Computed values

crystal; system; theory; remark; result
an isolated pair of neutral Sc and Ga atoms; lowest electronic state found, relative to the separate atoms; scalar-relativistic CCSD(T); not checked against measurements; "interaction energy (1.1 Å apart) 64.65 eV; interaction energy (1.2 Å apart) 42.43 eV; interaction energy (1.3 Å apart) 28.10 eV; interaction energy (1.4 Å apart) 18.83 eV; interaction energy (1.5 Å apart) 12.76 eV; interaction energy (1.6 Å apart) 8.715 eV"
Te + I system (two neutral atoms in free space); zero of energy at infinitely separated atoms, lowest electronic state obtained; scalar-relativistic r2SCAN; not checked against measurements; "interaction energy (1.4 Å apart) 68.05 eV; interaction energy (1.5 Å apart) 46.80 eV; interaction energy (1.6 Å apart) 31.74 eV; interaction energy (1.8 Å apart) 13.39 eV; interaction energy (2 Å apart) 4.302 eV; interaction energy (2.2 Å apart) 0.059 eV"
Be + Ag system (two neutral atoms in free space); zero of energy at infinitely separated atoms, lowest electronic state obtained; scalar-relativistic r2SCAN; not checked against measurements; "interaction energy (1.5 Å apart) 2.185 eV; interaction energy (1.6 Å apart) 0.752 eV; interaction energy (1.8 Å apart) -0.811 eV; interaction energy (2 Å apart) -1.399 eV"
an isolated pair of neutral Sc and Ir atoms; lowest electronic state found, relative to the separate atoms; scalar-relativistic Hartree-Fock; "not checked against measurements; lacks spin-orbit coupling, which matters here"; "interaction energy (1 Å apart) 139.5 eV; interaction energy (1.1 Å apart) 85.51 eV; interaction energy (1.2 Å apart) 52.31 eV; interaction energy (1.3 Å apart) 31.56 eV; interaction energy (1.4 Å apart) 18.58 eV; interaction energy (1.5 Å apart) 10.71 eV"
an isolated pair of neutral Kr and Pt atoms; lowest electronic state found, relative to the separate atoms; scalar-relativistic PBE0; "not checked against measurements; lacks spin-orbit coupling, which matters here"; "interaction energy (1.1 Å apart) 143.6 eV; interaction energy (1.2 Å apart) 90.68 eV; interaction energy (1.3 Å apart) 57.59 eV; interaction energy (1.4 Å apart) 36.50 eV; interaction energy (1.5 Å apart) 22.89 eV; interaction energy (1.6 Å apart) 14.08 eV"
C + Br system (two neutral atoms in free space); zero of energy at infinitely separated atoms, lowest electronic state obtained; scalar-relativistic CCSD(T); not checked against measurements; "interaction energy (1.5 Å apart) -1.564 eV; interaction energy (1.6 Å apart) -2.706 eV"
Ne + Ga system (two neutral atoms in free space); zero of energy at infinitely separated atoms, lowest electronic state obtained; scalar-relativistic Hartree-Fock; not checked against measurements; "interaction energy (1.6 Å apart) 3.748 eV; interaction energy (1.8 Å apart) 1.974 eV; interaction energy (2 Å apart) 1.103 eV; interaction energy (2.2 Å apart) 0.629 eV; interaction energy (2.4 Å apart) 0.358 eV; interaction energy (2.6 Å apart) 0.202 eV"
Sb + Cs system (two neutral atoms in free space); zero of energy at infinitely separated atoms, lowest electronic state obtained; scalar-relativistic Hartree-Fock; not checked against measurements; "interaction energy (0.8 Å apart) 809.0 eV; interaction energy (0.9 Å apart) 519.7 eV; interaction energy (1 Å apart) 337.5 eV; interaction energy (1.1 Å apart) 225.1 eV; interaction energy (1.2 Å apart) 154.6 eV; interaction energy (1.3 Å apart) 108.7 eV"
Ru + I system (two neutral atoms in free space); zero of energy at infinitely separated atoms, lowest electronic state obtained; scalar-relativistic CCSD(T); not checked against measurements; "interaction energy (1.4 Å apart) 47.96 eV; interaction energy (1.5 Å apart) 30.35 eV; interaction energy (1.6 Å apart) 18.80 eV; interaction energy (1.8 Å apart) 5.806 eV; interaction energy (2 Å apart) 0.229 eV; interaction energy (2.2 Å apart) -2.020 eV"
Ge + Nb system (two neutral atoms in free space); zero of energy at infinitely separated atoms, lowest electronic state obtained; scalar-relativistic Hartree-Fock; not checked against measurements; "interaction energy (0.3 Å apart) 8347.3 eV; interaction energy (0.35 Å apart) 5635.3 eV; interaction energy (0.4 Å apart) 3896.3 eV; interaction energy (0.45 Å apart) 2793.1 eV; interaction energy (0.5 Å apart) 2070.8 eV; interaction energy (0.6 Å apart) 1103.1 eV"
an isolated pair of neutral Na and Si atoms; lowest electronic state found, relative to the separate atoms; scalar-relativistic Hartree-Fock; not checked against measurements; "interaction energy (1.4 Å apart) 10.67 eV; interaction energy (1.5 Å apart) 8.024 eV; interaction energy (1.6 Å apart) 5.932 eV; interaction energy (1.8 Å apart) 2.869 eV; interaction energy (2 Å apart) 0.956 eV; interaction energy (2.2 Å apart) -0.129 eV"
Br + Pt system (two neutral atoms in free space); zero of energy at infinitely separated atoms, lowest electronic state obtained; scalar-relativistic LDA; not checked against measurements; "interaction energy (0.35 Å apart) 9298.8 eV; interaction energy (0.4 Å apart) 6394.4 eV; interaction energy (0.45 Å apart) 4507.8 eV; interaction energy (0.5 Å apart) 3206.9 eV; interaction energy (0.6 Å apart) 1686.0 eV; interaction energy (0.7 Å apart) 958.0 eV"
P + Xe system (two neutral atoms in free space); zero of energy at infinitely separated atoms, lowest electronic state obtained; scalar-relativistic CCSD(T); not checked against measurements; "interaction energy (3 Å apart) 0.446 eV; interaction energy (3.25 Å apart) 0.198 eV; interaction energy (3.5 Å apart) 0.077 eV; interaction energy (3.75 Å apart) 0.021 eV"
B + La system (two neutral atoms in free space); zero of energy at infinitely separated atoms, lowest electronic state obtained; scalar-relativistic Hartree-Fock; not checked against measurements; "interaction energy (1 Å apart) 60.54 eV; interaction energy (1.1 Å apart) 38.93 eV; interaction energy (1.2 Å apart) 24.81 eV; interaction energy (1.3 Å apart) 15.83 eV; interaction energy (1.4 Å apart) 10.17 eV; interaction energy (1.5 Å apart) 6.549 eV"
F + Tl system (two neutral atoms in free space); zero of energy at infinitely separated atoms, lowest electronic state obtained; scalar-relativistic Hartree-Fock; not checked against measurements; "interaction energy (0.6 Å apart) 631.7 eV; interaction energy (0.7 Å apart) 369.1 eV; interaction energy (0.8 Å apart) 223.9 eV"
Y + Rh system (two neutral atoms in free space); zero of energy at infinitely separated atoms, lowest electronic state obtained; scalar-relativistic CCSD(T); not checked against measurements; "interaction energy (1 Å apart) 183.6 eV; interaction energy (1.1 Å apart) 109.9 eV; interaction energy (1.2 Å apart) 65.48 eV; interaction energy (1.3 Å apart) 38.01 eV; interaction energy (1.8 Å apart) -3.000 eV; interaction energy (2 Å apart) -4.911 eV"
Se + In system (two neutral atoms in free space); zero of energy at infinitely separated atoms, lowest electronic state obtained; scalar-relativistic PBE0; not checked against measurements; "interaction energy (1.4 Å apart) 30.62 eV; interaction energy (1.5 Å apart) 19.10 eV; interaction energy (1.6 Å apart) 11.32 eV; interaction energy (1.8 Å apart) 2.520 eV; interaction energy (2 Å apart) -1.290 eV; interaction energy (2.2 Å apart) -2.689 eV"
He + Ar system (two neutral atoms in free space); zero of energy at infinitely separated atoms, lowest electronic state obtained; scalar-relativistic Hartree-Fock; the same calculation in r2SCAN missed its lab check on noble gases' repulsion below 80 eV; "interaction energy (1.2 Å apart) 11.49 eV; interaction energy (1.3 Å apart) 8.348 eV; interaction energy (1.4 Å apart) 5.994 eV; interaction energy (1.5 Å apart) 4.265 eV; interaction energy (1.6 Å apart) 3.012 eV; interaction energy (1.8 Å apart) 1.477 eV"
Cu + Rb system (two neutral atoms in free space); zero of energy at infinitely separated atoms, lowest electronic state obtained; scalar-relativistic LDA; not checked against measurements; "interaction energy (0.25 Å apart) 10862.3 eV; interaction energy (0.3 Å apart) 7093.3 eV; interaction energy (0.35 Å apart) 4702.7 eV; interaction energy (0.4 Å apart) 3268.1 eV; interaction energy (0.45 Å apart) 2345.0 eV; interaction energy (0.5 Å apart) 1706.7 eV"
Kr + La system (two neutral atoms in free space); zero of energy at infinitely separated atoms, lowest electronic state obtained; scalar-relativistic CCSD(T); not checked against measurements; "interaction energy (0.4 Å apart) 5432.6 eV; interaction energy (0.45 Å apart) 3863.0 eV; interaction energy (0.5 Å apart) 2851.6 eV; interaction energy (0.7 Å apart) 985.3 eV; interaction energy (0.8 Å apart) 599.0 eV; interaction energy (0.9 Å apart) 385.7 eV"
an isolated pair of neutral Lu and Ir atoms; lowest electronic state found, relative to the separate atoms; scalar-relativistic MP2; "not checked against measurements; less sure, as one determinant describes the pair poorly"; interaction energy (0.9 Å apart) 450.0 eV
Si + Ru system (two neutral atoms in free space); zero of energy at infinitely separated atoms, lowest electronic state obtained; scalar-relativistic Hartree-Fock; not checked against measurements; "interaction energy (1.8 Å apart) 1.541 eV; interaction energy (2 Å apart) -0.042 eV"
N + O system (two neutral atoms in free space); zero of energy at infinitely separated atoms, lowest electronic state obtained; scalar-relativistic LDA; not checked against measurements; "interaction energy (0.25 Å apart) 861.8 eV; interaction energy (0.3 Å apart) 596.1 eV; interaction energy (0.35 Å apart) 424.2 eV; interaction energy (0.4 Å apart) 299.9 eV; interaction energy (0.45 Å apart) 209.6 eV; interaction energy (0.5 Å apart) 144.8 eV"
an isolated pair of neutral B and Se atoms; lowest electronic state found, relative to the separate atoms; scalar-relativistic LDA; not checked against measurements; "interaction energy (0.8 Å apart) 79.39 eV; interaction energy (0.9 Å apart) 49.28 eV; interaction energy (1 Å apart) 29.07 eV; interaction energy (1.1 Å apart) 15.43 eV; interaction energy (1.2 Å apart) 6.434 eV; interaction energy (1.3 Å apart) 0.706 eV"
isolated neutral Mg–Mg atom pair; zero of energy at infinitely separated atoms, lowest electronic state obtained; scalar-relativistic MP2; not checked against measurements; "interaction energy (0.1 Å apart) 10772.8 eV; interaction energy (0.125 Å apart) 7568.5 eV; interaction energy (0.15 Å apart) 5598.5 eV; interaction energy (0.2 Å apart) 3348.6 eV; interaction energy (0.25 Å apart) 2127.2 eV; interaction energy (0.3 Å apart) 1409.5 eV"
B + S system (two neutral atoms in free space); zero of energy at infinitely separated atoms, lowest electronic state obtained; scalar-relativistic Hartree-Fock; not checked against measurements; "interaction energy (0.07 Å apart) 10368.6 eV; interaction energy (0.1 Å apart) 6159.2 eV; interaction energy (0.125 Å apart) 4336.2 eV; interaction energy (0.15 Å apart) 3214.6 eV; interaction energy (0.2 Å apart) 1963.6 eV; interaction energy (0.25 Å apart) 1297.3 eV"
an isolated pair of neutral Be and Se atoms; lowest electronic state found, relative to the separate atoms; scalar-relativistic LDA; not checked against measurements; "interaction energy (0.8 Å apart) 66.18 eV; interaction energy (0.9 Å apart) 42.88 eV; interaction energy (1 Å apart) 27.65 eV; interaction energy (1.1 Å apart) 16.98 eV; interaction energy (1.2 Å apart) 9.406 eV; interaction energy (1.3 Å apart) 4.162 eV"
Be + Ge system (two neutral atoms in free space); zero of energy at infinitely separated atoms, lowest electronic state obtained; scalar-relativistic MP2; "not checked against measurements; less sure, as one determinant describes the pair poorly"; interaction energy (2 Å apart) -0.943 eV
an isolated pair of neutral Si and Rb atoms; lowest electronic state found, relative to the separate atoms; scalar-relativistic PBE0; not checked against measurements; "interaction energy (0.5 Å apart) 1071.1 eV; interaction energy (0.6 Å apart) 605.1 eV; interaction energy (0.7 Å apart) 365.1 eV; interaction energy (0.8 Å apart) 237.1 eV; interaction energy (0.9 Å apart) 161.7 eV; interaction energy (1 Å apart) 112.3 eV"
an isolated pair of neutral Ni and I atoms; lowest electronic state found, relative to the separate atoms; scalar-relativistic LDA; not checked against measurements; interaction energy (2.2 Å apart) -3.907 eV
He + Si system (two neutral atoms in free space); zero of energy at infinitely separated atoms, lowest electronic state obtained; scalar-relativistic PBE0; not checked against measurements; "interaction energy (0.25 Å apart) 465.8 eV; interaction energy (0.3 Å apart) 330.9 eV; interaction energy (0.35 Å apart) 247.1 eV; interaction energy (0.4 Å apart) 189.1 eV; interaction energy (0.45 Å apart) 145.7 eV; interaction energy (0.5 Å apart) 112.2 eV"
an isolated pair of neutral N and Tl atoms; lowest electronic state found, relative to the separate atoms; scalar-relativistic r2SCAN; not checked against measurements; "interaction energy (0.2 Å apart) 8916.8 eV; interaction energy (0.25 Å apart) 5541.7 eV; interaction energy (0.3 Å apart) 3609.1 eV; interaction energy (0.35 Å apart) 2431.6 eV; interaction energy (0.4 Å apart) 1701.3 eV; interaction energy (0.45 Å apart) 1227.3 eV"